First-principles data

r2SCAN meta-GGA predicts that RbUAuSe3 [Cmcm, #63] has a largest on-site spin moment of 2.127 Bohr magnetons. DD-r2SCANH gives a sulfur atom occupying a chlorine lattice site (S_Cl) (site 1 of 2) in Rb4Cl3Br [I4/mmm, #139] (1/15 substitution) (remark: doubtful: differences from other cells or methods may come from unequal k-meshes, smearings or other settings) a largest on-site spin moment of 0.514 Bohr magnetons.